According to GGA-PBEsol, TiOsRuSi (space group F-43m) has a mixing enthalpy with respect to Fm-3m TiRu2Si and Fm-3m TiOs2Si of -1.977 meV atom⁻¹.